First-principles data

Task: estimate the r2SCAN meta-GGA result for Lu$_6$O$_6$SeS$_2$ in P$\bar{3}$1m.
Answer: mass per unit volume 9.053 g/cm3, ⟨d$_{NN}$⟩ 2.338 angstrom, cell parameter a 6.453 angstrom, lattice parameter c 6.555 angstrom and average nearest-neighbor distance at the 4-coordinate Lu site 2.231 angstrom